DFT results

Crystal  Case  Method  Remark  Result
surface reaction CH3C(O)O_ads → CH2C(O)O_ads + H_ads on single-crystal Rh(111)  -  rev-vdW-DF2  -  C-H distance in the transition state (breaking bond) 1.48 Å; magnitude of the transition state's imaginary frequency (rigid slab) 859 cm-1; net Bader charge on the adsorbate in the transition state -0.64 e; zero-point correction to the forward barrier -0.18 eV
gas-phase ligand-exchange reaction SnCl4 + Zn(C2H5)2 → Sn(C2H5)Cl3 + Zn(C2H5)Cl  -  ωB97X-D3(BJ)  -  reaction entropy at 298 K and 1 bar 12.0 J/(mol K); zero-point contribution to the reaction enthalpy 3.5 kJ/mol
I-atom loss on electron ionization of gaseous GeCl2I (products: GeCl2⁺ + I + 2 e⁻)  -  PBE0-D3(BJ)//ωB97X-D3(BJ)  not checked against measurements  thermochemical threshold energy at 0 K 10.97 eV
WI adsorbed on W(110)  -  rev-vdW-DF2  a pose with a barely broken bond is lower; some starts fell apart, so it may be short-lived  net Bader charge on the adsorbate -0.21 e; work function change on adsorption (one adsorbate per 1.14 nm²) 0.34 eV; highest harmonic wavenumber of the adsorbate 228 cm-1
clean TiN(100) slab versus an a-Si3N4 slab with mixed termination (4.3 NH2 + 4.3 NH per nm²)  initial uptake of bis(ethylcyclopentadienyl)ruthenium after the inhibitor pyrrole (100 Pa; a full layer wherever it stays), 10 Pa precursor partial pressure  transition-state theory on r2SCAN+rVV10 (no better than guessing on published processes)  this method missed its lab check on sticking probabilities; first steps on ideal surfaces, not a film's selectivity; one patch of a glass that a learned potential made; the limits are for a further step that takes 1 s or no time; the slab has a lower form; this approach missed its lab check on selectivity; uptake on Si3N4 is rough; uptake on TiN(100) is rough  lower limit of log10 of the uptake rate on TiN(100) over that on Si3N4 (150 °C) -11.8; lower limit of log10 of the uptake rate on TiN(100) over that on Si3N4 (250 °C) -11.9; lower limit of log10 of the uptake rate on TiN(100) over that on Si3N4 (350 °C) -12.0; upper limit of log10 of the uptake rate on TiN(100) over that on Si3N4 (150 °C) -4.6; upper limit of log10 of the uptake rate on TiN(100) over that on Si3N4 (250 °C) -3.6; upper limit of log10 of the uptake rate on TiN(100) over that on Si3N4 (350 °C) -2.9
InGaZnO4 (amorphous, low density, 5.24 g/cm³)  Ga atom (neighbours O at 1.82, 1.86 and 1.94 Å; H at 1.62 Å; nearest metal Ga at 2.94 Å; 1.62 Å from the defect) at interstitial H (charge -1; as H on metal; nearest metals Ga at 1.6 Å, Zn at 1.8 Å, Ga at 3.0 Å, Zn at 3.2 Å and Ga at 3.3 Å)  LAK on r2SCAN geometries  such values missed their lab check; a learned potential made the glass; usually not the lowest form at this charge  quadrupole coupling C_Q of ⁷¹Ga 32.3 MHz; field-gradient asymmetry η 0.19
(101)-oriented α-cristobalite SiO2 with a single-silanol surface concentration of 4.9 × 10¹⁴ cm⁻²  O atom (in ClH3MoO3; bonded to H and Mo; accepting an H bond from O; one of 2 alike) of the adsorbed product of the step O-MoCl2(OH)2* + H2O → O-MoCl(OH)3* + HCl (earlier: MoCl5 binds at O-H and loses Cl as HCl, then H2O replaces the grafted group's Cl with OH, releasing HCl (twice)), at a coverage of 0.61/nm²  HSE06 ΔSCF on r2SCAN+rVV10 geometries  not checked against measurements; the product may have lower forms  core-level O 1s binding-energy shift (relative to O bonded to 2 H in gaseous H2O) -2.51 eV
scandium-doped Hf0.5Zr0.5O2 in the polar Pca2_1 phase, Sc on 6.25% of cation sites with compensating V_O on 1.56% of O sites  (001) layer under equibiaxial strain of -3%, one Hf15Zr15Sc2O63 special quasi-random cell, domain-wall-free switching with interchange of spacer and polar sublayers  DFT-LDA  not checked against measurements  switching barrier 49.9 meV per formula unit; energy of the reversed state relative to the start, with the dopants left in place 21.9 meV per formula unit; spontaneous polarization (half the charge switched along c) 59.5 μC/cm²
tetragonal P42/nmc phase of ZrO2 with 6.25% of its cations replaced by Sr, one adjacent cation plane after another along the c axis of the polar phase, and 3.12% of its O atoms removed for charge neutrality  variable-cell relaxation to zero stress, Zr30Sr2O62 supercell  r²SCAN  the same calculation in r2SCAN+rVV10 missed its lab check; the tetragonal cell is distorted, and is tetragonal only on average  energy relative to the polar Pca21 phase -15.5 meV per formula unit
gas-phase reaction HCl + SiH(OSiH3)3 → H2 + SiCl(OSiH3)3  second reactant: a molecular model of a hydride; surface modeled: silica  transition-state theory with Eckart tunneling on ωB97M-V//ωB97X-D3(BJ)  not checked against measurements  log10 of the rate constant in cm³ molecule⁻¹ s⁻¹ (100 °C, high-pressure limit) -32.4; log10 of the rate constant in cm³ molecule⁻¹ s⁻¹ (200 °C, high-pressure limit) -28.4; log10 of the rate constant in cm³ molecule⁻¹ s⁻¹ (300 °C, high-pressure limit) -25.7; log10 of the rate constant in cm³ molecule⁻¹ s⁻¹ (400 °C, high-pressure limit) -23.7
amorphous In-Zn oxide (In:Zn = 1:3)  O atom (neighbours Zn at 1.92 Å (which has 3 O), Zn at 2.05 Å (4 O), Zn at 2.06 Å (4 O), In at 2.18 Å (5 O); 2.78 Å from the defect) at an O vacancy (charge +2; the missing O was bonded to 4 Zn; nearest metals Zn at 2.4 Å, Zn at 2.5 Å, Zn at 2.5 Å, Zn at 2.6 Å and Zn at 2.8 Å)  r2SCAN with a full core hole  such values missed their lab check; a learned potential made the glass  shift of the onset of the O K-edge absorption (relative to the same atom without the defect) 0.15 eV; shift of the centroid of the O K-edge absorption (relative to the same atom without the defect) -0.12 eV
Hf0.5Zr0.5O2 (Pca2₁) doped with C at 12.5% of the cation sublattice  zero stress, single Hf14Zr14C4O64 SQS, single domain, axis 1 ∥ long axis, axis 3 ∥ P (fluorite reference)  GGA-PBEsol  not checked against measurements; uncertain, as one strain is very soft  piezoelectric constant d31 19.1 pm/V; piezoelectric constant d32 -10.8 pm/V; piezoelectric constant d15 -1.0 pm/V; piezoelectric constant d24 40.7 pm/V